Compound, Case, Functional, Remark, Result
"thermal ALD of MoSi2 on Mo/Si-terminated tetragonal MoSi2(110) from MoCl4, then SiH3N(CH3)2", "doses: 10 Pa for 2 s then 100 Pa for 10 s, with 5 s purges", a mean-field microkinetic model on RPBE//rev-vdW-DF2 (worse than guessing on published processes), "this model missed its lab check; saturation is unsure, as dense layers rebuild the surface; self-limited growth", net growth per cycle of molybdenum at a deposition temperature of 200 °C 1.7 atoms/nm²; net growth per cycle of silicon at a deposition temperature of 200 °C 3.5 atoms/nm²
"thermal ALD, film: Mo₅Si₃, starting surface: Mo₅Si₃(110), Si-terminated, pulse sequence: MoF₆, SiH₃N(CH₃)₂", "doses: 10 Pa for 2 s then 100 Pa for 10 s, with 5 s purges", a mean-field microkinetic model on rev-vdW-DF2 (worse than guessing on published processes), "this model missed its lab check; some by-products' volatility is assumed; saturation is unsure, as dense layers rebuild the surface; self-limited growth, off the film's composition, with solid C favoured; the amount may depend on the film's assumed reach", net growth per cycle of molybdenum at a deposition temperature of 400 °C 11 atoms/nm²; net growth per cycle of silicon at a deposition temperature of 400 °C 22 atoms/nm²
"thermal ALD of Mo2N on Mo/N-terminated β-Mo2N(001) from Mo(C6H6)2, then H2, then NH3", "doses: 10 Pa for 2 s then 100 Pa for 10 s then 100 Pa for 10 s, with 5 s purges", a mean-field microkinetic model on rev-vdW-DF2 (worse than guessing on published processes), "this model missed its lab check; the model lacks some of a nitride's states, so a lack of growth may be false; the model has no sink for the precursor's carbon, so any that stays limits growth; saturation is unsure, as dense layers rebuild the surface; no growth of Mo2N, with solid C favoured; that may be false, as this functional puts deposition too far uphill; the lack of growth may be false, as a ligand can't leave in the model", net growth per cycle of molybdenum at a deposition temperature of 200 °C 0.00 atoms/nm²; net growth per cycle of nitrogen at a deposition temperature of 200 °C 0.00 atoms/nm²
molybdenum deposition on the (321) face of molybdenum via thermal ALD half-cycles of Mo(N(CH₃)₂)4 and H₂, "doses: 10 Pa for 2 s then 100 Pa for 10 s, with 5 s purges", a mean-field microkinetic model on optB88-vdW//rev-vdW-DF2 (worse than guessing on published processes), "this model missed its lab check; every site acts as a step edge in the model; the model has no sink for the precursor's carbon, so any that stays limits growth; saturation is unsure, as dense layers rebuild the surface; no growth of Mo, with solid C favoured; that may be false, as this functional puts deposition too far uphill", net growth per cycle of molybdenum at a deposition temperature of 400 °C 0.0056 atoms/nm²